| crystal | space group | method | bandgap calculated with the HSE06 hybrid functional [eV] |
|---|---|---|---|
| CuCr$_2$VO$_6$ | R3 | HSE06 | 1.63 |
| Na$_3$Ni$_3$SnO$_8$ | C2/m | HSE06 | 2.03 |
| Li$_4$NiFe$_3$O$_8$ | C2 | HSE06 | 2.34 |
| CuC$_2$O$_4$·2H$_2$O | C2/m | HSE06 | 4.20 |